crystal & symmetry & case & method & result \\
\hline
RuBa$_{3}$O$_{5}$ & C2/m & - & r²SCAN & heat of formation -2.4 eV atom⁻¹ \\
Sb$_{2}$SiS$_{5}$ & P2$_{1}$/c & - & r2SCAN+rVV10 & atomic volume 26 Å³ per atom \\
TiSnAs2 & P-3m1 & no spin & r2SCAN+rVV10 & heat of formation -0.5 eV atom⁻¹ \\
Cr$_{2}$AuSbO$_{4}$ & P3 & - & r2SCAN+U+rVV10 & heat of formation -1.8 eV atom⁻¹ \\